formula  symmetry  system  method  result  experiment
Ga4AlAs5  Imm2  -1.5% uniaxial strain along [100]  PBEsol  hole mass (harmonic mean over directions) 0.100 m_e; energy relative to the unstrained cell 1.820 meV/atom; uniaxial stress, positive in tension -1.695 GPa  -
NiAs-type vanadium monophosphide  -  -  PBE+D3(BJ)-ATM  formation energy -0.9 eV/atom  formation enthalpy = -255.2 kJ/mol (298 K)